Simulation summary

We ran r²SCAN on cubic Y$_3$TiO (Pm-3m, No. 221) and found that its magnetic moment per atom is 0.60 μB per atom.
We ran PBEsol+U on InMnVF6 (P312) and found that its magnetic moment per atom is 0.78 μB per atom.
When CrBiTe2 (R-3m) (at 3 GPa) is calculated with GGA-PBEsol (remark: doubtful: a reported test of magnetic order or of stability may not show what is said of it), the magnetic moment per atom is 0.00 μB per atom.
When BaCo3O4 (Cmmm) is calculated with EV93, the magnetic moment per atom is 0.51 μB per atom.